Computed values

Within LAK on r2SCAN geometries, an In atom (bonded to 5 O; 2.83 Å from the defect) at interstitial H (charge +1; as a hydroxyl; nearest metals Zn at 2.4 Å, In at 2.6 Å, Ga at 2.6 Å, In at 2.7 Å and In at 2.8 Å) in In-Ga-Zn oxide (amorphous, 10:1:1 metal atomic ratio) (remark: such values missed their lab check, which had only other elements; a learned potential made the glass) is found to have a quadrupole coupling constant C_Q of ¹¹⁵In of 282 MHz. Within r2SCAN+rVV10, SiMe4 adsorbed on bare β-Ga2O3(010) (0.73 intact molecules per nm²) (remark: the surface is metastable, as it has a lower form) is found to have a deformation energy of the substrate of 0.14 eV, a distortion energy of the adsorbate, E_dist,ads of 0.23 eV, an adsorbate-slab interaction energy, excluding deformation energies of -1.27 eV and a dispersion component of the adsorption energy from the nonlocal correlation functional of -0.39 eV. Within r2SCAN+rVV10//rev-vdW-DF2, formation of cyclo[C(CH2CH3)(SiH2)CHCHCHCH]* and H* from cyclo[C(CH2CH3)(SiH3)CHCHCHCH]* on the NiSi(111) facet with Ni/Si termination (remark: the same calculation in rev-vdW-DF2 missed its lab check; no saddle, as the path falls straight to the products) is found to have a proposed-path barrier height above the adsorbed initial state of 0.13 eV and a top of the proposed energy profile, with the gas-phase reactant as the zero of energy of -1.94 eV. Within r2SCAN, a Ga atom (bonded to 5 O; 2.74 Å from the defect) at interstitial H (charge -1; as H on metal; nearest metals Ga at 1.6 Å, In at 1.9 Å, Ga at 2.7 Å, Zn at 3.1 Å and Ga at 3.2 Å) in In-Ga-Zn oxide (amorphous, 2:2:1 metal atomic ratio) (remark: not checked against measurements; a learned potential made the glass; usually not the lowest form at this charge; without the cell's charged background, about 0.2 eV higher per unit of positive charge; with the core hole its sign may differ) is found to have an initial-state Ga 1s binding energy relative to the average for gallium in the defect-free film of -0.47 eV and an initial-state contribution to the Ga 1s binding energy shift, referenced to the same atom with no defect present of -0.08 eV.